Calculated properties

- film of cubic barium selenide (100) on tetragonal Sr4P2O(001): r2SCAN+rVV10 with HSE06 band edges valence band offset (film relative to the substrate) -0.785 eV, conduction band offset (film relative to the substrate) -0.0233 eV
- film of orthorhombic zinc germanium nitride (010) on orthorhombic indium phosphate (011): r2SCAN+rVV10 with HSE06 band edges valence band offset (film relative to the substrate) 1.46 eV, conduction band offset (film relative to the substrate) 0.199 eV